HSE06 hybrid DFT run on B2BaO8Si2 in P-3 finished: computed Eg = 7.13 eV
HSE06 hybrid DFT run on BF4K in F-43m finished: computed Eg = 9.30 eV
r2SCAN+rVV10 run on Cl4Zr in I41/amd finished: computed Eg = 2.95 eV
r2SCAN+rVV10 run on BeF6Sn in P21/c finished: computed Eg = 5.60 eV
r2SCAN meta-GGA run on Be2F8Hf in I-4 finished: computed Eg = 7.31 eV
HSE06 hybrid DFT run on BiClI2 in Immm finished: computed Eg = 2.17 eV
HSE06 hybrid DFT run on LiO2Tl in I41/amd finished: computed Eg = 1.24 eV
r2SCAN meta-GGA run on AlO6TaTi in P312 finished: computed Eg = 2.89 eV
HSE06 hybrid DFT run on HgO3Ta in C2/m finished: computed Eg = 3.78 eV
r2SCAN meta-GGA run on As2BaCu6 in P4/mmm finished: computed Eg = 0.00 eV
r2SCAN meta-GGA run on As3CaTh2 in Immm finished: computed Eg = 0.00 eV
HSE06 hybrid DFT run on As3Ba4Cd2Sb in Cm finished: computed Eg = 1.08 eV